Benchmark for Zr5CuSb3 (P63/mcm)

### Lattice constant a
| source | value | notes |
|---|---|---|
| DFT-PBE | 8.633 Å | calculated |
| DFT (r2SCAN) | 8.614 Å | calculated |
| lab | 8.526 Å | Hf5Sn3Cu type |

### Lattice constant c
| source | value | notes |
|---|---|---|
| DFT-PBE | 5.838 Å | calculated |
| DFT (r2SCAN) | 5.819 Å | calculated |
| lab | 5.786 Å | Hf5Sn3Cu type |